With r2SCAN, we obtain for Cu4HfS4 (space group I-42m) (at 300 K) a median free path (heat carriers) of 36 nm, a median speed (heat carriers) of 2.3 km/s and a median lifetime (heat carriers) of 10 ps. With r2SCAN+rVV10, we obtain for Sc2Te3 (space group No. 148) (at 600 K) a median free path (heat carriers) of 23 nm, a median speed (heat carriers) of 1.9 km/s and a median lifetime (heat carriers) of 12 ps. With r2SCAN, we obtain for SnO2 (space group Pbcn) (at 600 K) a median free path (heat carriers) of 43 nm, a median speed (heat carriers) of 3.2 km/s and a median lifetime (heat carriers) of 12 ps. Calculations on MoK2O2S2 (space group No. 15) (at 300 K) with r2SCAN+rVV10 yield a median free path (heat carriers) of 8.1 nm, a median speed (heat carriers) of 1.9 km/s and a median lifetime (heat carriers) of 4.0 ps. With r2SCAN, we obtain for PdCaF6 (space group No. 148) (at 300 K) a median free path (heat carriers) of 11 nm, a median speed (heat carriers) of 2.7 km/s and a median lifetime (heat carriers) of 5.0 ps. With r2SCAN, we obtain for matsubaraite (Ti5Sr4Si4O22) (space group No. 12) (at 600 K) a median free path (heat carriers) of 9.8 nm, a median speed (heat carriers) of 3.1 km/s and a median lifetime (heat carriers) of 2.6 ps. Calculations on Zn3Al2Te6 (space group R3) (at 300 K) with r2SCAN+rVV10 yield a median free path (heat carriers) of 120 nm, a median speed (heat carriers) of 1.8 km/s and a median lifetime (heat carriers) of 64 ps. With r2SCAN, we obtain for bcc Cr (at 300 K) a median free path (heat carriers) of 240 nm, a median speed (heat carriers) of 3.4 km/s and a median lifetime (heat carriers) of 45 ps. Calculations on GdTlTe2 (space group No. 166) (at 300 K) with r2SCAN+rVV10 yield a median free path (heat carriers) of 18 nm, a median speed (heat carriers) of 1.4 km/s and a median lifetime (heat carriers) of 11 ps. Calculations on InCd2AgSe4 (space group No. 121) (at 300 K) with r2SCAN+rVV10 yield a median free path (heat carriers) of 34 nm, a median speed (heat carriers) of 1.6 km/s and a median lifetime (heat carriers) of 22 ps. With r2SCAN, we obtain for Nb2SrO6 (space group No. 14) (at 600 K) a median free path (heat carriers) of 9.6 nm, a median speed (heat carriers) of 3.0 km/s and a median lifetime (heat carriers) of 3.0 ps. With r2SCAN, we obtain for Cr4CuAgSe8 (space group No. 216) (at 300 K) a median free path (heat carriers) of 85 nm, a median speed (heat carriers) of 1.9 km/s and a median lifetime (heat carriers) of 33 ps. Calculations on PrNaO2 (space group No. 141) (at 300 K) with r2SCAN yield a median free path (heat carriers) of 54 nm, a median speed (heat carriers) of 2.8 km/s and a median lifetime (heat carriers) of 14 ps. Calculations on Tb2BaO4 (space group No. 62) (at 600 K) with r2SCAN yield a median free path (heat carriers) of 16 nm, a median speed (heat carriers) of 2.5 km/s and a median lifetime (heat carriers) of 5.8 ps. With r2SCAN, we obtain for PdNb2O6 (space group C2/c) (at 600 K) a median free path (heat carriers) of 13 nm, a median speed (heat carriers) of 2.9 km/s and a median lifetime (heat carriers) of 4.1 ps. With r2SCAN+rVV10, we obtain for CoHoCsSe3 (space group No. 63) (at 600 K) a median free path (heat carriers) of 6.8 nm, a median speed (heat carriers) of 1.5 km/s and a median lifetime (heat carriers) of 4.7 ps.